Calculated properties

According to r2SCAN+D3(BJ)-ATM, a neutral V vacancy (site 1 of 2) in MgV2HfO6 (R3) (40-atom cell) has a net spin moment of the cell of 11 μB and a largest spin moment on one atom of 1.593 μB. According to vdW-DF, a substitutional arsenic impurity at the cobalt site (As_{Co}) in Heusler MnCo₂Ge (25% As doping) has a density of states within about 0.4 eV of the Fermi level of 0.888 states/eV per atom, a spin polarisation near the Fermi level of -38.85 %, a net spin moment of the cell of 8.72 μB and a largest spin moment on one atom of 3.251 μB. According to EV93, a neutral aluminum self-interstitial (Alᵢ) in Zr₃AlO (Cmcm) (30-atom supercell) has a density of states within about 0.4 eV of the Fermi level of 0.596 states/eV per atom. At the HSE06 hybrid DFT level, a substitutional phosphorus impurity at the sulfur site (P_{S}) (next to 1 Mg and 3 Y) in Mg₂Y₃CrS₈ (R3̄m) (substitution level 1/16) (remark: doubtful: the moment doesn't fit the electron count, so bands are partly filled on this k-mesh) shows a calculated widest gap near the Fermi level of 1.209 eV, a calculated gap between filled and empty levels of 0.000 eV, a net spin moment of the cell of 6 μB and a largest spin moment on one atom of 3.063 μB. At the DFT (PBEsol) level, IrAlO₄ (Cmmm) shows a lowest optical phonon at the zone centre (negative if imaginary) of 165.5 cm⁻¹. According to r2SCAN meta-GGA, TiTaW₂(010) (Imm2) (6.8 Å thick) has a surface energy of 2.89 J/m². At the HISS level, a substitutional gadolinium impurity at the indium site (Gd_{In}) in blue gold (AuIn₂) (substitution level 1/16) (remark: doubtful) shows a density of states within about 0.4 eV of the Fermi level of 0.284 states/eV per atom. At the DFT-LDA level, SnSi₅C₃Ge₃ (Pmm2) shows a density of states within about 0.4 eV of the Fermi level of 0.101 states/eV per atom. At the DFT (PBEsol) level, ZrPdSn (P6₃/mmc) shows a density of states within about 0.2 eV of the Fermi level of 0.659 states/eV per atom, a shear modulus (Hill average) of 57.85 GPa, a Young's modulus (Hill average) of 152.5 GPa, an elastic constant C11 of 247.5 GPa, an elastic constant C12 of 121.0 GPa and an elastic constant C13 of 90.20 GPa. At the r2SCAN meta-GGA level, an atomically thin sheet of Ta₂CrS₅Se (Cm) (thickness 1 layer) (remark: doubtful) shows a work function of 5.77 eV. At the DFT-LDA level, NbNi(110) (P4/mmm) (7.6 Å thick) shows a work function of 4.40 eV. According to HSE03, FrCdI₃(001) (C2/m) (6.1 Å thick) has a calculated band gap of 4.20 eV.